First-principles data

Mg₄IrCu (I422) was studied in AM05, where its electronic density of states near the Fermi level (within about 0.2 eV) equals 0.233 states/eV per atom.
WReS3Se (P3m1) was studied in vdW-DF3-opt1, where its electronic density of states near the Fermi level (within about 0.2 eV) equals 0.425 states/eV per atom.
Within DFT-LDA, Nb₄Ni (Fmmm) (under an applied pressure of 12 GPa) is found to have an electronic density of states near the Fermi level (within about 0.2 eV) of 0.919 states/eV per atom.
Ta₄C₃Si (Pmm2) (same cell size and shape as Mo₄C₃Si) was studied in DFT (PBEsol), where its electronic density of states near the Fermi level (within about 0.2 eV) equals 0.627 states/eV per atom.
Au3In (Pm-3m) was studied in r2SCAN meta-GGA, where its electronic density of states near the Fermi level (within about 0.2 eV) equals 0.297 states/eV per atom and its average band velocity magnitude at EF equals 12.51 10⁵ m/s.
Within WC, LaIr₂P₂ (I4/mmm) (under an applied pressure of 6 GPa) is found to have an electronic density of states near the Fermi level (within about 0.2 eV) of 0.523 states/eV per atom.
Co₂NbSi₂ (I4/mmm) was studied in HSE06 hybrid DFT, where its electronic density of states near the Fermi level (within about 0.2 eV) equals 0.329 states/eV per atom, its GH equals 131.7 GPa, its VRH-averaged elastic modulus E equals 332.4 GPa, its c11 equals 391.3 GPa, its c12 equals 154.0 GPa and its c13 equals 146.9 GPa.
ε-FeSi-type NiSi (-1.2% uniaxial deformation along [111]) was studied in r2SCAN meta-GGA, where its electronic density of states near the Fermi level (within about 0.2 eV) equals 0.308 states/eV per atom, its elastic strain energy equals 1.094 meV per atom and its longitudinal stress in uniaxial tension (+) or compression (−) equals -2.408 GPa.
BaAg₃Ga (I4mm) was studied in HSE06 hybrid DFT, where its electronic density of states near the Fermi level (within about 0.2 eV) equals 0.374 states/eV per atom.
Within DFT-LDA, TaFe2Rh (I4/mmm) (on the lattice of CrFe2Rh) is found to have an electronic density of states near the Fermi level (within about 0.2 eV) of 1.177 states/eV per atom, an average band velocity magnitude at EF of 3.112 10⁵ m/s and a maximum local spin moment of 0.001 Bohr magnetons.
Within r2SCAN meta-GGA, Ta₃Ti₃N₄ (P4mm) is found to have an electronic density of states near the Fermi level (within about 0.2 eV) of 0.465 states/eV per atom.
Within vdW-DF-cx, hexagonal close-packed Ba is found to have an electronic density of states near the Fermi level (within about 0.2 eV) of 1.285 states/eV per atom and an average band velocity magnitude at EF of 2.835 10⁵ m/s.
La₂Ag₂ZnHgGa₄ (C222) was studied in r2SCAN meta-GGA, where its electronic density of states near the Fermi level (within about 0.2 eV) equals 0.358 states/eV per atom.
ZnSnBi2 (I-42d) (+1.5% uniaxial strain along [001]) was studied in HSE06 hybrid DFT, where its electronic density of states near the Fermi level (within about 0.2 eV) equals 0.024 states/eV per atom, its elastic strain energy equals 0.936 meV per atom and its longitudinal stress in uniaxial tension (+) or compression (−) equals 0.578 GPa.
Within HSE06 hybrid DFT, delafossite PdCoO2 (R-3m) (+1.5% uniaxial strain along [0001], other dimensions held) is found to have an electronic density of states near the Fermi level (within about 0.2 eV) of 0.080 states/eV per atom, an elastic strain energy of 4.476 meV per atom and a longitudinal stress in uniaxial tension (+) or compression (−) of 9.254 GPa.
inverse Heusler Fe2CoSi (F-43m) (+1.5% biaxial strain in the (001) plane, other dimensions held) was studied in HSE06 hybrid DFT (remark: doubtful: the run may have ended in a false, metastable or unconverged electronic or spin state), where its electronic density of states near the Fermi level (within about 0.2 eV) equals 0.501 states/eV per atom, its spin polarisation near the Fermi level equals -51.42 %, its maximum local spin moment equals 3.070 Bohr magnetons, its elastic strain energy equals -6.416 meV per atom and its mean in-plane stress σ∥ (positive = tensile) equals 1.550 GPa.